Computed values

formula; case; method; remark; IR intensity per cell with the field normal to the surface [km/mol]
α-cristobalite SiO2(101) with 4.9 single silanols per nm²; "band of the Si-O stretch of O bonded to Ru and Si (one mode per cell) at the reacting site before the step O-Ru(EtCp)* + N2H4 → O-Ru(NHNH2)* + EtCpH (earlier: Ru(EtCp)(dmpd) binds at O-H and loses dmpd as Hdmpd; dmpd = 2,4-dimethylpentadienyl), 1.6 nm² cell"; rev-vdW-DF2; not checked against measurements; 230